DFT results

compound  space group  system  functional  remark  result
the aqueous half-reaction [WOF3(OH)(H2O)]⁻ + e⁻ ⇌ [WF3(OH)3]²⁻  -  -  LC-ωPBE-D3(BJ)/SMD//B3LYP-D4 with no outer waters and a literature proton hydration energy  the same calculation in ωB97M-V/SMD missed its lab check; the method's mean absolute error on like measurements is 0.44 V  standard reduction potential vs SHE -1.48 V
second intermediate in the aqueous cleavage of the Si-H bond of SiH2(GeH3)-H (a cluster model of SiGe) by OH⁻ with N(CH3)4⁺  -  3 further explicit waters, etchant at 1 mol/L, its parts already together, associative path; at this point: with the bond broken and a new group on the center  ωB97M-V/SMD//B3LYP-D4  -  intrinsic atomic orbital charge on the central Si 0.90 e; intrinsic atomic orbital charge on the leaving H -0.51 e; Si-O Wiberg bond order (new bond) 0.79
cubic rocksalt (B1) AlN with beryllium and titanium substituting 12.5% and 12.5% of the cations, respectively  -  stress-free, one quasi-random Al36Be6Ti6N48 cell  r2SCAN+rVV10  -  effective coordination number of N 5.5; mean bond length of N 1.997 Å
α-aluminum oxide  -  vacancy–carbon complex (V(Al)–C(Al)), charge +2, spin 2, about C1 symmetry, nucleus: O with 4 Al at 1.87 to 2.00 Å, 9.22 Å from the atom with the most spin  HSE06 hybrid DFT  the ground state is unsure  isotropic ¹⁷O hyperfine coupling a -7.36 MHz; axial ¹⁷O hyperfine coupling b (A∥ = a + 2b) -6.33 MHz; quadrupole coupling eQVzz/h of ¹⁷O 3.24 MHz; field-gradient asymmetry η 0.69; net spin on the atom (in its Voronoi cell) 0.146 electrons; net s spin on the atom (in its PAW sphere) 0.005 electrons
P-4m2 InAlP2 with 3.4×10²⁰ Ge atoms/cm³ occupying 3.12% of the Al positions  -  ordered alloy, periodic array of neutral dopants, at the undoped r2SCAN lattice, no spin-orbit coupling  TASK on r2SCAN geometries  not checked against measurements  theoretical mean energy of the minority-spin Ge s level in the gap (above the valence band edge) 2.30 eV; theoretical bottom of the minority-spin Ge s level in the gap (above the valence band edge) 2.11 eV; theoretical top of the minority-spin Ge s level in the gap (above the valence band edge) 2.37 eV; filling of the minority-spin Ge s level in the gap 1 %; share on Ge of the minority-spin Ge s level in the gap 30 %
solid Co(C7H10N2)2(C8H5F3NO)2 (C7H10N2 has SMILES CN(C)c1ccncc1, C8H5F3NO has SMILES [O-]C(=Cc1ccccn1)C(F)(F)F)  -  molecular crystal, space group P-1, 1 formula unit per primitive cell  rev-vdW-DF2  this method missed its lab check on differences between like compounds; probably too high, as the crystal has no thermal expansion or disorder; a free molecule has an imaginary mode; a very soft mode may overstate the entropy and pressure  sublimation entropy at 298 K and 1 bar 328 J/(mol K)
indium gallium oxide (amorphous, 1 In per 5 Ga)  -  O atom (bonded to 3 Ga; to 4 Ga without the defect; 1.79 Å from the defect) at an O vacancy with one H 2.9 Å away (charge -1; as H on metal; the missing O was bonded to 4 Ga; the metals nearest to the vacant site are Ga at 1.4 Å, Ga at 1.5 Å, Ga at 2.4 Å, Ga at 3.5 Å and Ga at 3.8 Å)  HSE06 on r2SCAN geometries  such values missed their lab check; a learned potential made the glass; metals trap two of the electrons, and in HSE06 such forms are almost never as stable as charge +1  quadrupole coupling C_Q of ¹⁷O 4.79 MHz
silicon carbodiimide nitride  Aea2  ruthenium-on-carbon substitution, with chemical potentials relative to the elements of 0 eV for Ru and 0 eV for C  r2SCAN with HSE06 band edges  the host itself is unstable; the chemical potentials are unsure; not converged with the cell's size; an unsure finite-size correction; not checked against measurements  formation energy with Fermi level at valence band top (charge -3) 17.17 eV; formation energy with Fermi level at valence band top (charge -4) 22.64 eV